compound; symmetry; theory; result
Mg2PSe; Cm, no. 8; r²SCAN; "hole mass (along b) 0.36 m_e; hole mass (along a) 8.9 m_e"
C14H14CdN6O3S2; C2/c; r²SCAN+rVV10; bulk modulus 19 GPa